{"formula": "SrBi3", "sg": "Pm-3m", "xc": "PBEsol + spin-orbit coupling", "ω_p [eV]": 5.2, "Fermi velocity v_F (rms) [×10⁶ m/s]": 0.78, "ω_log [meV]": 5.5, "α²F(ω)/ω-weighted RMS phonon energy [meV]": 6.4, "electron-phonon coupling constant λ times mean square phonon energy [meV²]": 42, "phonon energy at which the cumulative electron-phonon coupling λ(ω) reaches half its total [meV]": 5.5}
{"formula": "A15 Nb3Si", "sg": "Pm-3n", "xc": "r2SCAN meta-GGA", "ω_p [eV]": 4.1, "Fermi velocity v_F (rms) [×10⁶ m/s]": 0.30, "density of states at the Fermi level for both spins [per eV per atom]": 1.16, "electron-phonon coupling parameter λ_ep": 1.69, "transport EPC parameter": 1.66, "phonon energy at which the cumulative transport electron-phonon coupling reaches half its total [meV]": 17}
{"formula": "1T-RhTe2", "sg": "P-3m1", "xc": "PBEsol + spin-orbit coupling", "ω_p [eV]": 5.2, "Fermi velocity v_F (rms) [×10⁶ m/s]": 0.67, "ω_log [meV]": 10, "α²F(ω)/ω-weighted RMS phonon energy [meV]": 14, "electron-phonon coupling constant λ times mean square phonon energy [meV²]": 110, "phonon energy at which the cumulative electron-phonon coupling λ(ω) reaches half its total [meV]": 9.7}
{"formula": "Pt4Si", "sg": "P4/nmm", "xc": "r2SCAN meta-GGA", "ω_p [eV]": 5.5, "Fermi velocity v_F (rms) [×10⁶ m/s]": 0.62, "ω_log [meV]": 12, "α²F(ω)/ω-weighted RMS phonon energy [meV]": 16, "electron-phonon coupling constant λ times mean square phonon energy [meV²]": 70, "phonon energy at which the cumulative electron-phonon coupling λ(ω) reaches half its total [meV]": 11}
{"formula": "Pt8Ti", "sg": "I4/mmm", "xc": "r2SCAN meta-GGA", "ω_p [eV]": 6.0, "Fermi velocity v_F (rms) [×10⁶ m/s]": 0.46, "density of states at the Fermi level for both spins [per eV per atom]": 0.96, "electron-phonon coupling parameter λ_ep": 0.36, "transport EPC parameter": 0.38, "phonon energy at which the cumulative transport electron-phonon coupling reaches half its total [meV]": 13}
{"formula": "AlHf4C2S", "sg": "P-6m2", "xc": "r2SCAN meta-GGA", "ω_p (E ∥ a) [eV]": 3.6, "ω_p (E ∥ c) [eV]": 1.9}
{"formula": "Sn3Ba", "sg": "P63/mmc", "xc": "r2SCAN meta-GGA", "ω_p (E ∥ a) [eV]": 2.7, "ω_p (E ∥ c) [eV]": 8.2}
{"formula": "Ti4ZnN3", "sg": "P63/mmc", "xc": "r2SCAN meta-GGA", "ω_p (E ∥ a) [eV]": 3.4, "ω_p (E ∥ c) [eV]": 2.6}
{"formula": "Bi2Zr6P", "sg": "P-62m", "xc": "r2SCAN meta-GGA", "ω_p [eV]": 2.3, "Fermi velocity v_F (rms) [×10⁶ m/s]": 0.25, "ω_log [meV]": 15, "α²F(ω)/ω-weighted RMS phonon energy [meV]": 18, "electron-phonon coupling constant λ times mean square phonon energy [meV²]": 200, "phonon energy at which the cumulative electron-phonon coupling λ(ω) reaches half its total [meV]": 16}
{"formula": "CuLaSi", "sg": "P63/mmc", "xc": "r2SCAN meta-GGA", "ω_p (E ∥ a) [eV]": 2.7, "ω_p (E ∥ c) [eV]": 1.4}
{"formula": "RhPrGe3", "sg": "I4mm", "xc": "r2SCAN meta-GGA", "ω_p [eV]": 4.1, "Fermi velocity v_F (rms) [×10⁶ m/s]": 0.64, "density of states at the Fermi level for both spins [per eV per atom]": 0.32, "electron-phonon coupling parameter λ_ep": 0.43, "transport EPC parameter": 0.42, "phonon energy at which the cumulative transport electron-phonon coupling reaches half its total [meV]": 13}
{"formula": "Zr5Ga3O", "sg": "P63/mcm", "xc": "r2SCAN meta-GGA", "ω_p [eV]": 2.4, "Fermi velocity v_F (rms) [×10⁶ m/s]": 0.25, "ω_log [meV]": 13, "α²F(ω)/ω-weighted RMS phonon energy [meV]": 17, "electron-phonon coupling constant λ times mean square phonon energy [meV²]": 250, "phonon energy at which the cumulative electron-phonon coupling λ(ω) reaches half its total [meV]": 13}